Computed values

## Eu3FeO6 (Cmc21)
r²SCAN+U results
average electron effective mass: 30.00 m₀